Computed values

According to DFT-PBEsol, the band of the Mo-O stretch of O bonded to two Co and Mo (one mode per cell) at the reacting site after the step MoO2Cl2 → MoOCl2* + O* on bare Co(0001) (0.8 nm² cell) (remark: the product may have lower forms) has a mean length of the stretching bonds of 1.822 Å.

According to r2SCAN+rVV10, the band of the antisymmetric C-H stretch of CH2 bonded to C and Mo (one mode per cell) at the reacting site after the step O-MoCl4* + BEt3 → O-MoEtCl3* + BEt2Cl (earlier: MoCl5 binds at O-H and loses Cl as HCl) on α-cristobalite SiO2(101) with 4.9 single silanols per nm² (1.6 nm² cell) (remark: the product may have lower forms) has a mean length of the stretching bonds of 1.088 Å and a Cartesian force constant between the bond's two atoms (along the bond) of 31.4 eV/Å².

At the r2SCAN+rVV10 level, the band of the Hf-Cl stretch of Cl bonded to Hf (mixed with the wag of NH2 bonded to Si; the higher in wavenumber of 2 such; 2 modes per cell) at the reacting site after the step N-H* + HfCl4 → N-HfCl3* + HCl on β-Si<sub>3</sub>N<sub>4</sub>(10-10) (NH<sub>2</sub>: 4.5 nm⁻², NH: 4.5 nm⁻²) (1.3 nm² per periodic cell) (remark: the product may have lower forms) shows a mean length of the stretching bonds of 2.322 Å and a Cartesian force constant between the bond's two atoms (along the bond) of 15.0 eV/Å².

According to DFT-PBEsol, the band of the antisymmetric Hf-O stretch of O bonded to three Hf and Mo (mixed with the Hf-O stretch of O bonded to Hf and Mo; Mo-O stretch of O bonded to three Hf and Mo; one mode per cell) at the reacting site after the step O-H* + MoO2Cl2 → O-MoO2Cl* + HCl on hydroxyl-terminated monoclinic HfO<sub>2</sub>(-111) with 2.3 terminal and 2.3 bridged OH per nm² (1.3 nm² per periodic cell) (remark: the product may have lower forms) has a mean length of the stretching bonds of 2.169 Å.